Simulation summary

formula, space group, system, functional, remark, work function φ [eV], experiment
Te, Pm-3m, "(001) surface, 16.2 Å film", r²SCAN+SOC, doubtful, 4.7, "Te (phase not stated): work function 4.95 eV (listed as electronic, not thermal, work function)"